compound & space group & functional & calculated band gap in the semiconducting spin channel [eV] \\
\hline
LaCu2F6 & C2/m & r2SCAN meta-GGA & 3.31 \\
Y2Fe2O7 & Fd-3m & r2SCAN+U & 2.26 \\
AlBa$_{3}$O$_{5}$ & I4/mcm & r2SCAN meta-GGA & 5.23 \\